Calculated properties

When the etch step (*O)3Si(OH) + HF(g) + NH3(g) → (*O)3SiF + H2O(g) + NH3(g) (HF replacing OH, with NH3 as the proton's relay) on amorphous SiO2 with a surface OH concentration of 4.1 × 10¹⁴ cm⁻² (at a site where one Si atom starts bonded to O at 1.59, O at 1.61, O at 1.64, O at 1.65 Å, 1.45 nm² cell) is calculated with ωB97M-V//r2SCAN+rVV10 with a CCSD(T) cluster correction (remark: not checked against measurements; a proton is already shared or passed in the adsorbed state; one patch of a glass that a learned potential made; one site of one small amorphous model; the surface is metastable, as it has a lower form), the joint adsorption energy of both molecules prior to reaction, with negative values for bound states is -1.53 eV.